CrSb2(001) surface in Pnnm, 4.7 Å thick film by DFT (PBE) (remark: not the ground state) → DOS within ~0.2 eV of EF 0.451 states/eV per atom, spin polarisation of the electronic states near the Fermi level 44.96 %, largest atomic spin magnetic moment 4.127 Bohr magnetons
Ga3Al2P5(11-20) surface in R3m, 5.8 Å thick film by optB88-vdW → valence band maximum below the vacuum level 5.63 eV